{"formula": "WRe₂S₃Se₃", "case": "free-standing 2D crystal", "xc": "DFT (PBE)", "enthalpy of formation [eV/atom]": -0.40}